Computed values

Q: What does r²SCAN give for lithium thallium chromium fluoride (LiTl2CrF6) (Fm-3m)?
A: The maximum local spin moment is 2.870 μB.

Q: What does rev-vdW-DF2 give for tungsten molybdenum rhenium sulfide (W2MoReS8) (P-6m2) (2 GPa)?
A: The density of states N(E) averaged over approximately EF ± 0.4 eV is 0.289 states/eV per atom.